Q: What does r2SCAN+rVV10 give for the reaction [C5H4N]* + MoO2Cl2 → Cl* + [C5H4N]MoO2Cl* at a full inhibitor layer of pyridine (bound by pyridine → C5H4N* + ½ H2; 4.6 per nm²) on bare Mo(110) (1.54 nm² cell) (remark: not checked against measurements; from a constrained structure, not a true saddle)?
A: The ΔE‡ relative to the separated reactants is 0.02 eV.

Task: estimate the r2SCAN+rVV10 result for the reaction O-H* + Hf(NEtMe)4 → O-Hf(NEtMe)3* + HNEtMe (Hf(NEtMe)4 = tetrakis(ethylmethylamido)hafnium) on ZnO(0001) (wurtzite, hydroxylated, bridging OH 5.6/nm²) (slab cell with a surface area of 1.08 nm²) (remark: this method missed its lab check on barriers; crowded by its periodic images; other bonds change too; the polar slab has an unscreened field).
Answer: ΔE‡ relative to the separated reactants -2.70 eV

Q: What does HSE06-D3(BJ)//r2SCAN+rVV10 give for the reaction O-H* + Hf(OiPr)4 → O-Hf(OiPr)3* + iPrOH (Hf(OiPr)4 = tetraisopropoxohafnium) at a full inhibitor layer of (dimethylamino)trimethylsilane (bound by SiMe3(NMe2) + H* → SiC3H9* + C2H7N; 2.5 per nm²), less one molecule per cell, on amorphous HfO2 film surface with an areal OH density of 6.7/nm² (slab cell with a surface area of 1.19 nm²) (remark: not checked against measurements; one patch of a glass that a learned potential made)?
A: The ΔE‡ relative to the separated reactants is -1.24 eV, the Ea from the adsorbed state is 0.18 eV, the inhibitor-induced shift in transition-state energy (inhibited minus uninhibited surface, each at its best site) is 1.46 eV, the reaction energy with the products still adsorbed, referenced to the separated reactants is -1.42 eV and the overall energy change of reaction from isolated reactants to isolated products is -1.02 eV.

Q: What does rev-vdW-DF2//r2SCAN+rVV10 give for the reaction Hf(NMe2)4 → C8H23HfN4* + H* (by C-H scission; Hf(NMe2)4 = tetrakis(dimethylamido)hafnium) at a full inhibitor layer of butanethiol (bound by BuSH → C4H9S* + ½ H2; 5.9 per nm²), less one molecule per cell, on clean Cu(100) (slab cell with a surface area of 1.01 nm²) (remark: not checked against measurements; a higher saddle may lie on the way; the reference layer relaxed to a lower form)?
A: The ΔE‡ relative to the separated reactants is 2.30 eV and the Ea from the adsorbed state is 2.92 eV.

Task: estimate the rev-vdW-DF2//r2SCAN+rVV10 result for the reaction Hf(MeCp)2Me2 → HfC7H10* + C6H7* + CH3* (in which further bonds part too; Hf(MeCp)2Me2 = dimethylbis(methylcyclopentadienyl)hafnium) on clean Ru(0001) (slab cell with a surface area of 1.57 nm²) (remark: r2SCAN+rVV10 missed its lab check on barriers; a higher saddle may lie on the way; a lower path may exist; other bonds change too; the saddle may be that of another motion).
Answer: ΔE‡ relative to the separated reactants -2.35 eV

Q: What does optB88-vdW//r2SCAN+rVV10 give for the reaction RuCpEt(CO)2 → Ru(C5H5)Et(CO)* + CO (RuCpEt(CO)2 = dicarbonyl(cyclopentadienyl)(ethyl)ruthenium) at a full inhibitor layer of acetic acid (bound by AcOH + OH* → C2H3O2* + H2O; 3.4 per nm²) on amorphous SiO2 film surface with an areal OH density of 4.1/nm² (slab cell with a surface area of 1.45 nm²) (remark: not checked against measurements; an unconfirmed saddle; one patch of a glass that a learned potential made; the slab has a lower form)?
A: The ΔE‡ relative to the separated reactants is 1.34 eV, the Ea from the adsorbed state is 2.29 eV and the inhibitor-induced shift in transition-state energy (inhibited minus uninhibited surface, each at its best site) is 0.31 eV.

Task: estimate the r2SCAN+rVV10 result for the reaction [C4H9S]* + AlHMe2 → Me* + [C4H9S]AlHMe (AlHMe2 = hydridodimethylaluminium) at a full inhibitor layer of butanethiol (bound by BuSH → C4H9S* + ½ H2; 5.6 per nm²) on bare TiN(100) (1.78 nm² cell) (remark: not checked against measurements; other bonds change too; the reference layer relaxed to a lower form; the top may be a constrained point on the way into the layer).
Answer: ΔE‡ relative to the separated reactants 0.84 eV

Task: estimate the optB88-vdW//r2SCAN+rVV10 result for the reaction Mo(PhEt)* + H2 → MoH(PhEt·H)* on hydroxylated monoclinic ZrO2(-111), with 4.5 bridging OH per nm², carrying the product of Mo(PhEt)2 → Mo(PhEt)* + PhEt (slab cell with a surface area of 1.33 nm²) (remark: not checked against measurements; a lower path may exist; the precursor's own reaction is doubtful).
Answer: ΔE‡ relative to the separated reactants 0.20 eV

Task: estimate the optB88-vdW//r2SCAN+rVV10 result for the reaction [C4H12NSi]* + Ru(EtCp)2 → EtCp* + [C4H12NSi]Ru(EtCp)* (Ru(EtCp)2 = bis(ethylcyclopentadienyl)ruthenium) at a full inhibitor layer of bis(dimethylamino)dimethylsilane (bound by SiMe2(NMe2)2 + H* → SiC4H12N* + C2H7N; 1.9 per nm²), less one molecule per cell, on amorphous RuO2 film on Ru(0001) bearing 3.8 OH/nm² (model of the native oxide on Ru) (slab cell with a surface area of 1.57 nm²) (remark: not checked against measurements; a structure isn't fully relaxed; from a constrained structure, not a true saddle; its electronic state is in doubt; one patch of a glass that a learned potential made).
Answer: ΔE‡ relative to the separated reactants 3.83 eV and Ea from the adsorbed state 5.02 eV

Task: estimate the rev-vdW-DF2//r2SCAN+rVV10 result for the reaction O-H* + MoCl5 → O-MoCl4* + HCl at a full inhibitor layer of trimethoxy(propyl)silane (bound by Si(nPr)(OMe)3 + H* → SiC5H13O2* + CH4O; 2.0 per nm²), less one molecule per cell, on amorphous WO3 with 4.1 OH per nm² (a model of tungsten's native oxide) (1.46 nm² cell) (remark: not checked against measurements; from a constrained structure, not a true saddle; one patch of a glass that a learned potential made).
Answer: ΔE‡ relative to the separated reactants 0.10 eV, Ea from the adsorbed state 0.96 eV and inhibitor-induced shift in transition-state energy (inhibited minus uninhibited surface, each at its best site) 0.21 eV

Task: estimate the optB88-vdW//r2SCAN+rVV10 result for the reaction MoO2Cl2 → MoOCl2* + O* at a full inhibitor layer of (dimethylamino)trimethylsilane (bound by SiMe3(NMe2) → SiC5H14N* + ½ H2; 0.9 per nm²) on bare NiSi(010) surface, indexed in Pnma with b as the shortest axis (slab cell with a surface area of 1.13 nm²) (remark: not checked against measurements; from a constrained structure, not a true saddle; the slab has a lower form).
Answer: ΔE‡ relative to the separated reactants -2.50 eV and inhibitor-induced shift in transition-state energy (inhibited minus uninhibited surface, each at its best site) -0.96 eV

Task: estimate the optB88-vdW//r2SCAN+rVV10 result for the reaction Ru(PhEt)* + H2 → RuH(PhEt·H)* on amorphous Si3N4 with 4.3 NH2 and 4.3 NH per nm², carrying the product of Ru(PhEt)(Et-chd) → Ru(PhEt)* + Et-chd (slab cell with a surface area of 1.16 nm²) (remark: not checked against measurements; a lower path may exist; a spin crossing wasn't calculated; its edge-sharing tetrahedra may be unusually reactive; its electronic state is in doubt; one patch of a glass that a learned potential made; the precursor's own reaction is doubtful; the reference surface relaxed to a lower form; the slab has a lower form; the surface rearranged as it relaxed).
Answer: ΔE‡ relative to the separated reactants 0.39 eV and largest Ea from a path minimum 1.74 eV

Q: What does optB88-vdW//r2SCAN+rVV10 give for the reaction Hf(MeCp)2Me2 → C14H19Hf* + H* (by C-H scission; Hf(MeCp)2Me2 = dimethylbis(methylcyclopentadienyl)hafnium) at a full inhibitor layer of acetic acid (bound by AcOH → C2H3O2* + ½ H2; 7.4 per nm²) on clean W(110) (slab cell with a surface area of 1.48 nm²) (remark: not checked against measurements; from a constrained structure, not a true saddle; the inhibitors move aside, over an unknown barrier)?
A: The ΔE‡ relative to the separated reactants is 4.48 eV and the inhibitor-induced shift in transition-state energy (inhibited minus uninhibited surface, each at its best site) is 6.14 eV.

Task: estimate the HSE06-D3(BJ)//r2SCAN+rVV10 result for the reaction [C6H5FN]* + MoCl5 → Cl* + [C6H5FN]MoCl4 at a full inhibitor layer of FC6H4NH2 (bound by FC6H4NH2 + OH* → C6H5NF* + H2O; 3.6 per nm²), less one molecule per cell, on amorphous Al2O3 film surface with an areal OH density of 7.2/nm² (slab cell with a surface area of 1.11 nm²) (remark: not checked against measurements; from a constrained structure, not a true saddle; one patch of a glass that a learned potential made; the products lie above the transition state; the slab has a lower form).
Answer: ΔE‡ relative to the separated reactants -0.68 eV

Task: estimate the r2SCAN+rVV10 result for the reaction HfCl4 → HfCl3* + Cl* at a full inhibitor layer of (dimethylamino)trimethylsilane (bound by SiMe3(NMe2) + H* → SiC3H9* + C2H7N; 2.8 per nm²), less one molecule per cell, on wurtzite CoO(0001) with 5.7 bridging OH per nm² (a model of cobalt's native oxide) (1.40 nm² cell) (remark: not checked against measurements).
Answer: ΔE‡ relative to the separated reactants -3.12 eV, Ea from the adsorbed state 0.18 eV, inhibitor-induced shift in transition-state energy (inhibited minus uninhibited surface, each at its best site) -0.36 eV and reaction energy with the products still adsorbed, referenced to the separated reactants -3.36 eV

Q: What does rev-vdW-DF2//r2SCAN+rVV10 give for the reaction [C6H6N]* + HfCl4 → Cl* + [C6H6N]HfCl3 at a full inhibitor layer of aniline (bound by aniline + OH* → C6H6N* + H2O; 3.3 per nm²), less one molecule per cell, on hexagonal-phase La2O3(0001) hydroxylated to 10.0 OH groups/nm² (slab cell with a surface area of 1.20 nm²) (remark: not checked against measurements; from a constrained structure, not a true saddle; the constraint may raise the top; the products lie above the transition state; the slab has a lower form; the surface has many forms, and lower ones may exist)?
A: The ΔE‡ relative to the separated reactants is -0.93 eV.

Q: What does rev-vdW-DF2//r2SCAN+rVV10 give for the reaction Ge-H* + Ru(EtCp)2 → Ge-Ru(EtCp)* + EtCpH (Ru(EtCp)2 = bis(ethylcyclopentadienyl)ruthenium) at a full inhibitor layer of (dimethylamino)trimethylsilane (bound by SiMe3(NMe2) + H* → SiC3H9* + C2H7N; 3.3 per nm²), less one molecule per cell, on Si0.5Ge0.5(100) whose mixed Si-Ge dimers bear OH on Si and H on Ge, on alternating sides of the row (slab cell with a surface area of 1.22 nm²) (remark: not checked against measurements; a higher saddle may lie on the way; from a constrained structure, not a true saddle; one random arrangement of the alloy)?
A: The ΔE‡ relative to the separated reactants is 2.73 eV, the Ea from the adsorbed state is 3.57 eV and the inhibitor-induced shift in transition-state energy (inhibited minus uninhibited surface, each at its best site) is 1.74 eV.

Q: What does r2SCAN+rVV10 give for the reaction O-[C3H9Si]* + MoO2Cl2 → O-MoO2Cl* + [C3H9Si]Cl at a full inhibitor layer of (dimethylamino)trimethylsilane (bound by SiMe3(NMe2) + H* → SiC3H9* + C2H7N; 2.3 per nm²) on hydroxylated rutile SnO2(110), with 4.7 terminal OH and 4.7 bridging OH per nm² (slab cell with a surface area of 1.29 nm²) (remark: not checked against measurements; an unconfirmed saddle; sensitive to the slab's thickness)?
A: The ΔE‡ relative to the separated reactants is 1.78 eV and the Ea from the adsorbed state is 2.16 eV.

Q: What does r2SCAN+rVV10 give for the reaction [C4H9S]* + HfCl4 → Cl* + [C4H9S]HfCl3 at a full inhibitor layer of butanethiol (bound by BuSH → C4H9S* + ½ H2; 5.7 per nm²), less one molecule per cell, on clean Ir(111) (slab cell with a surface area of 1.59 nm²) (remark: not checked against measurements; from a constrained structure, not a true saddle; the top may be a constrained point on the way into the layer)?
A: The ΔE‡ relative to the separated reactants is 0.49 eV.